Simulation summary

AgBr$_{6}$RbRu [C2, no. 5]
functional: r²SCAN+rVV10
m$_{h}$* along a: 1.7 m_e
m$_{h}$* along c: 40 m_e

BaIn$_{2}$Pd$_{5}$ [Immm, no. 71]
functional: r2SCAN meta-GGA
ε$_{2}$^inter(0.5 eV): 56
ε$_{2}$^inter(0.75 eV): 34
ε$_{2}$^inter(1 eV): 23
ε$_{2}$^inter(1.25 eV): 24
ε$_{2}$^inter(1.5 eV): 24
ε$_{2}$^inter(2 eV): 22

Ag$_{5}$Mg [C2/m, no. 12]
functional: r2SCAN meta-GGA
cell volume per atom: 17.4 Å³ per atom

CaCu4Zn4 [I4/m]
functional: r2SCAN meta-GGA
magnitude of e²qQ/h at the Cu site: 13.3 MHz
frequency of the uppermost Cu NQR line: 6.87 MHz
zz component of the Zn electric-field-gradient tensor in its principal axis system: 7.91 ×10²¹ V/m²
zinc electric field gradient (EFG) asymmetry parameter: 0.08
magnitude of e²qQ/h at the Zn site: 23.3 MHz
frequency of the uppermost Zn NQR line: 6.99 MHz

vanadium dibromide (VBr$_{2}$) [P$\bar{3}$m1, no. 164]
functional: HSE06 hybrid DFT
computed direct band gap: 4.10 eV

Ag$_{6}$BiZn$_{6}$ [Immm, no. 71]
functional: r2SCAN meta-GGA
electronic density of states at the Fermi level N(E$_{F}$): 0.26 per eV per atom

Se$_{6}$Sr$_{2}$Tl$_{3}$U [C2/m, no. 12]
functional: r²SCAN+rVV10
K$_{0}$: 36 GPa

AlAu$_{4}$Ge$_{3}$Sr$_{2}$ [P$\bar{4}$m2, no. 115]
functional: r2SCAN meta-GGA
n(Ge 4p) per atom summed over filled states: 3.3
mean energy of the filled germanium 4p states measured from the Fermi level: -3.22 eV